DFT results

Calculations on the first transition state in the aqueous oxidation of the Ge-Si bond of Ge(OH)3-SiH3 (a cluster model of SiGe) by peracetic acid with HF (3 further explicit waters, etchant at 1 mol/L, its parts already together, multistep oxidation; at this point: Ge-F forms) with ωB97M-V/SMD//B3LYP-D4 yield a Wiberg bond index (WBI) for the Ge-Si bond to the departing group of 0.92, an IAO charge on the central Ge atom of 1.30 e, a q_IAO(leaving Si) of 0.46 e and a WBI(Ge–F, forming) of 0.15.
With ωB97M-V/SMD//B3LYP-D4, we obtain for the first transition state in the aqueous cleavage of the Ge-Si bond of GeH(SiH3)(OH)-SiH3 (a cluster model of SiGe) by OH⁻ with N(CH3)4⁺ (3 further explicit waters, etchant at 1 mol/L, its parts already together, direct path with no adduct; at this point: Ge-O forms and Ge-Si breaks) a Wiberg bond index (WBI) for the Ge-Si bond to the departing group of 0.10, an IAO charge on the central Ge atom of 0.98 e, a q_IAO(leaving Si) of -0.29 e and a WBI(Ge–O, forming) of 0.69.
Calculations on INT-2 in the H₂O₂-driven aqueous oxidation of the Ge-Si bond of Ge(SiH₃)(OH)₂-SiH₃ representing SiGe (6 further explicit waters, etchant at 1 mol/L, multistep oxidation; at this point: with the bond whole) with ωB97M-V/SMD//B3LYP-D4 yield a Wiberg bond index (WBI) for the Ge-Si bond to the departing group of 0.34, an IAO charge on the central Ge atom of 0.50 e and a q_IAO(leaving Si) of 0.86 e.
Calculations on the second transition state in the aqueous cleavage of the Ge-Si bond of Ge(SiH3)3-SiH3 (a cluster model of SiGe) by acid hydrolysis with H3O⁺ (3 further explicit waters, etchant at 1 mol/L, dissociative path; at this point: Ge-O forms) with ωB97M-V/SMD//B3LYP-D4 yield a Wiberg bond index (WBI) for the Ge-Si bond to the departing group of 0.10, an IAO charge on the central Ge atom of 0.22 e, a q_IAO(leaving Si) of 0.70 e and a WBI(Ge–O, forming) of 0.13.
With ωB97M-V/SMD//B3LYP-D4, we obtain for the first intermediate of NH₃-assisted hydrolysis of the Ge-Si bond of the SiGe cluster model Ge(OH)₃-SiH₃ in aqueous solution (3 further explicit waters, etchant at 1 mol/L, associative path; at this point: adduct) a Wiberg bond index (WBI) for the Ge-Si bond to the departing group of 0.90, an IAO charge on the central Ge atom of 1.31 e and a q_IAO(leaving Si) of 0.36 e.